DFT results

## D022 NbPd3 in I4/mmm
r2SCAN+SOC results
density of states N(E) averaged over approximately EF ± 0.4 eV: 0.475 states/eV per atom

## Ca2PdIn8 in P4/mmm
HSE06 results
bulk modulus B: 47 GPa

## Ir2MnTe6, (010) film, ≈8-Å-thick layer, indices in the ordered crystal's lattice basis
r²SCAN results
workfunction: 4.83 eV

## IrPt8 (100) in I4/mmm, 8.3 Å thin film
r2SCAN+SOC results
workfunction: 5.40 eV

## Au3Cu2 in I4/mmm, lithium substituting for copper (LiCu), sublattice concentration 1/10
r2SCAN+rVV10 results
density of states N(E) averaged over approximately EF ± 0.4 eV: 0.247 states/eV per atom

## TiCoPdGa in I-4m2, neutral Co-on-Pd antisite, 32-atom cell
r2SCAN-L results
remark: doubtful: the average over energy may be far from the value at the Fermi level itself, and can even change the other way
density of states N(E) averaged over approximately EF ± 0.4 eV: 0.524 states/eV per atom

## ordered Hf0.5Zr0.5Ag (110) in P4mm, 12.1 Å thin film
r²SCAN results
workfunction: 4.22 eV

## HfVGa in P4/nmm
r²SCAN results
formation energy: -0.42 eV per atom

## YInSe3 in P3m1
LDA results
calculated widest band gap in the vicinity of the Fermi level: 0.454 eV
calculated HOMO-LUMO energy gap ΔEHL: 0.454 eV

## BeSiSb2 (110) in I-42d, 8.2 Å thin film
r²SCAN results
conduction band minimum below the vacuum level: 4.73 eV

## YAuIn (10-10) in P-62m, 13.2 Å thin film
HSE06 results
density of states N(E) averaged over approximately EF ± 0.2 eV: 0.485 states/eV per atom

## IrIn5 (100) in I4/mcm, 3.5 Å thin film
BEEF-vdW results
density of states N(E) averaged over approximately EF ± 0.2 eV: 0.514 states/eV per atom